Calculated properties

formula & symmetry & system & theory & remark & result & observed \\
\hline
WHfO$_4$ & Cmmm & - & DFT (PBEsol) & - & bulk modulus 252 GPa & - \\
AuPd$_6$Mg & P4/mmm & silver on the palladium site (next to 4 Au and 8 Pd), 1 in 24 & DFT (PBE) & - & density of states within about 0.4 eV of the Fermi level 0.800 states/eV per atom & - \\
AlW$_2$N & P6$_3$/mmc & neutral tungsten-site vacancy, 32-atom cell, from the pure elements & DFT (r2SCAN) & - & formation energy 0.18 eV & - \\
SnSi$_2$ & Cm & - & DFT (PBEsol) & - & lattice constant a 17.89 Å; lattice constant b 4.101 Å; lattice constant c 8.207 Å; density 3.965 g/cm³; mean distance to the nearest neighbour 2.426 Å; β of the conventional cell 103.3 ° & - \\
Ge$_5$SiN$_8$ & F$\bar{4}$3m & neutral nitrogen-site vacancy (next to 3 Ge and 1 Si), 28-atom cell, from the pure elements & PBE+D3(BJ) & doubtful: it includes the strain energy of another functional's geometry & formation energy 3.46 eV & - \\
Nb$_2$TaC$_3$ (10$\bar{1}$0) surface & P$\bar{3}$m1 & 10.9 Å film & r²SCAN+rVV10 & - & work function 4.15 eV & - \\
4H-silicon carbide (10$\bar{1}$0) surface & P6$_3$mc & 8.0 Å film, hydrogen-capped & PBE+D3 & - & ionization energy 5.07 eV & - \\
Si3As3N & P63/m & (0001) surface, 5.7 Å film & DFT (PBEsol) & - & computed smallest direct gap 1.040 eV & - \\
AlGa$_2$InP$_4$ (010) surface & Cm & 7.9 Å film & PBE0@PBE & - & computed smallest direct gap 3.079 eV & - \\
CrMo$_3$S$_4$Se$_4$ & P3m1 & tantalum on the molybdenum site (next to 6 S), 1 in 9 & rVV10 & doubtful & net spin moment of the cell 0.250 μB; largest spin moment on one atom 0.062 μB & - \\
Ta$_2$AgLiO$_6$ & R3 & neutral tantalum-on-silver antisite defect, 40-atom cell & DFT (PBEsol) & doubtful: the moment doesn't fit the electron count, so bands are partly filled on this k-mesh & computed widest gap near the Fermi level 1.522 eV; computed gap between filled and empty levels 0.000 eV & - \\
Mo$_2$Ta$_2$CN$_3$ & P3m1 & neutral nitrogen-site vacancy (site 1 of 3), 32-atom cell, from the pure elements & DFT (LDA) & doubtful: it includes the strain energy of another functional's geometry & formation energy 3.23 eV & - \\
GaAl2As3 & Imm2 & (100) surface, 6.0 Å film & hybrid DFT (HSE06) & - & computed smallest direct gap 1.281 eV & - \\
gamma-indium monoselenide & R3m & freestanding sheet, 3 layers & PBE+D3(BJ) & - & cleavage energy 0.32 J/m2 & - \\
SnHfO$_4$ & P$\bar{4}$m2 & tantalum on the tin site, 1 in 4 & DFT (PBE) & doubtful & net spin moment of the cell 0.003 μB; largest spin moment on one atom 0.002 μB & - \\
W (tungsten) & - & (110) facet, 6.7 Å film & DFT (PBE) & - & work function 4.91 eV & work function 5.25 eV ((110) face, clean surface before Cs exposure) \\
Ga$_4$Sb$_3$As & P$\bar{4}$3m & - & DFT (PBE) & - & density 5.255 g/cm³; mean distance to the nearest neighbour 2.597 Å; lattice constant a 6.102 Å; mean distance from Sb to its 4 nearest neighbours 2.674 Å; mean distance from As to its 4 nearest neighbours 2.550 Å & - \\
BaSrTi2O6 & Amm2 & - & DFT (r2SCAN) & - & computed widest gap near the Fermi level 2.188 eV; computed gap between filled and empty levels 2.188 eV & Ba0.5Sr0.5TiO3 (alloy, Pm-3m): optical gap 3.2 eV (film, spin-coated at 8000 rpm on Si, annealed at 850 C, Tauc plot from reflectance) \\
L12 Pt$_3$Mn & Pm$\bar{3}$m & - & DFT (PBEsol) & - & density of states within about 0.2 eV of the Fermi level 0.825 states/eV per atom; mean Fermi velocity 4.048 10⁵ m/s; spin polarisation near the Fermi level 23.71 %; largest spin moment on one atom 3.752 μB & ordered moment 3.6 μB (Cu3Au type, for Mn, 77 K, atomically ordered) \\
Zn$_2$CdSe$_3$ & P3m1 & neutral cadmium-site vacancy (site 1 of 2), 48-atom cell & DFT (PBE) & doubtful & net spin moment of the cell 0.118 μB; largest spin moment on one atom 0.014 μB & - \\
Ga$_4$Se$_3$S & P3m1 & carbon on the gallium site (site 2 of 4), 1 in 16 & MACE-MPA-0 (machine-learned potential) & doubtful: it includes the strain energy of another functional's geometry & substitution energy 4.24 eV & - \\
NiPtGeSi & P2$_1$/m & - & MACE-MPA-0 (machine-learned potential) & without LO-TO splitting & highest zone-center phonon frequency 327 cm-1 & - \\
ScAlO$_3$ (scandium aluminate) & R3c & - & DFT (PBEsol) & - & formation energy -3.36 eV/atom & - \\
monoclinic hafnium oxide (010) surface & - & 7.7 Å film & MACE-MPA-0 (machine-learned potential) & - & surface energy 2.41 J/m2 & - \\